Calculated properties

compound	case	functional	remark	adsorption energy E_ads (negative = exothermic) [eV]
SiH4 adsorbed on α-cristobalite SiO2(101) with 2.4 OSiMe3 and 2.4 OH per nm²	coverage 0.61 per nm², intact	RPA+rSE@PBEsol//r2SCAN+rVV10	not checked against measurements; one of several forms of this termination	-0.27